Computed values

At the GGA-PBEsol level, ClHLi2O (Pnma, #62) ((001) in-plane biaxial strain of +2.4%) shows a longest distance from Li to its first shell of neighbours of 1.947 Å and a strain normal to the (001) plane of -2.760 %.
According to SevenNet-l3i5 (machine-learned potential), Ag4AuPdSn2 (Pm, #6) has an energy of formation of -0.1 eV per atom.